bare W(110), Mo(CO)6 adsorbed on a full inhibitor layer of methanesulfonic acid (bound by MeSO3H → CH3SO3* + ½ H2; 6.1 per nm²), 1.48 nm² cell | rev-vdW-DF2//r²SCAN+rVV10 (remark: not checked against measurements) | non-dissociative adsorption energy (negative if bound) -0.29 eV
OH-terminated amorphous SiO2 (4.1 OH nm⁻²), HfCl4 adsorbed, cell footprint 1.45 nm² | HSE06-D3(BJ)//r²SCAN+rVV10 (remark: not checked against measurements; one patch of a glass that a learned potential made; the slab has a lower form) | non-dissociative adsorption energy (negative if bound) -1.36 eV
amorphous HfO2 with 6.7 OH per nm², H2O adsorbed on a full inhibitor layer of methoxytrimethylsilane (bound by SiMe3(OMe) + H* → SiC3H9* + CH4O; 2.5 per nm²), 1.19 nm² cell | HSE06-D3(BJ)//r²SCAN+rVV10 (remark: r2SCAN+rVV10 missed its lab check on layers' densities and losses; one patch of a glass that a learned potential made) | non-dissociative adsorption energy (negative if bound) -0.88 eV
bare TiN(100), (1-ethyl-1,4-cyclohexadiene)(ethylbenzene)ruthenium adsorbed on a full inhibitor layer of aniline (bound by aniline → C6H6N* + ½ H2; 4.5 per nm²), less one molecule per cell,, 1.78 nm² cell | r²SCAN+rVV10 (remark: not checked against measurements; its electronic state is in doubt) | non-dissociative adsorption energy (negative if bound) -0.86 eV
amorphous Al2O3 with 7.2 OH per nm², carrying the product of O-H* + Ru(tmm)(CO)3 → O-Ru(CO)3(tmm·H)*, H2 adsorbed, 1.11 nm² cell | ωB97M-V//r²SCAN+rVV10 (remark: not checked against measurements; one patch of a glass that a learned potential made; the precursor's own reaction is doubtful; the slab has a lower form) | non-dissociative adsorption energy (negative if bound) -0.13 eV
Ru (0001), bare, (diisopropylamino)silane adsorbed on a full inhibitor layer of butanethiol (bound by BuSH → C4H9S* + ½ H2; 5.7 per nm²), less one molecule per cell,, cell footprint 1.57 nm² | optB88-vdW//r²SCAN+rVV10 (remark: not checked against measurements) | non-dissociative adsorption energy (negative if bound) -0.76 eV
amorphous Si3N4, surface groups: 4.3 NH2/nm² + 4.3 NH/nm², diethyl sulfide adsorbed, cell footprint 1.16 nm² | ωB97M-V//r²SCAN+rVV10 (remark: not checked against measurements; one patch of a glass that a learned potential made; the slab has a lower form) | non-dissociative adsorption energy (negative if bound) -0.71 eV
Cu2O(100) with 5.6 bridging OH/nm² (model of native copper oxide), H2O adsorbed on a full inhibitor layer of bis(dimethylamino)dimethylsilane (bound by SiMe2(NMe2)2 + H* → SiC4H12N* + C2H7N; 1.4 per nm²), cell footprint 1.43 nm² | HSE06-D3(BJ)//r²SCAN+rVV10 (remark: r2SCAN+rVV10 missed its lab check on layers' densities and losses) | non-dissociative adsorption energy (negative if bound) -0.53 eV
bare Cu(111), (cyclopentadienyl)tris(dimethylamido)hafnium adsorbed on a full inhibitor layer of acetylacetone (enol) (bound by Hacac → C5H7O2* + ½ H2; 2.7 per nm²), 1.48 nm² cell | rev-vdW-DF2//r²SCAN+rVV10 (remark: not checked against measurements; the inhibitors move aside, over an unknown barrier) | non-dissociative adsorption energy (negative if bound) -0.62 eV
bare Mo(110), trimethoxy(propyl)silane adsorbed, 1.12 nm² cell | RPBE//r²SCAN+rVV10 (remark: not checked against measurements; the adsorbed molecule has a nearly broken bond) | non-dissociative adsorption energy (negative if bound) 0.34 eV
OH-terminated amorphous TiO2 (4.1 OH nm⁻²), tetrakis(dimethylamido)hafnium adsorbed on a full inhibitor layer of 3-hexyne (bound by hexyne + H* → C6H11*; 2.7 per nm²), cell footprint 1.46 nm² | rev-vdW-DF2//r²SCAN+rVV10 (remark: not checked against measurements; one patch of a glass that a learned potential made) | non-dissociative adsorption energy (negative if bound) -0.53 eV
amorphous Si2N2O with 1.7 NH2, 3.4 OH and 3.4 NH per nm², RuO4 adsorbed, 1.18 nm² cell | r²SCAN+rVV10 (remark: not checked against measurements; an electron probably moves on adsorption; one patch of a glass that a learned potential made; the slab has a lower form) | non-dissociative adsorption energy (negative if bound) -0.57 eV